DFT results

[r2SCAN] K2Cd2Te3 in Imm2: formation energy = -0.86 eV per atom
[r2SCAN] TlBa2PrCu2O7 in P4/mmm (remark: 4f levels left out): theoretical least direct gap = 0.69 eV
[r2SCAN] Ba2PbFeO6 in I4mm: largest atomic moment = 3.04 μB, magnetisation = 0.00 T, lead of parallel spins over the best other order = -24.4 meV per magnetic atom
[r2SCAN] MnRu2 in Pnma: volume = 13.4 Å³ per atom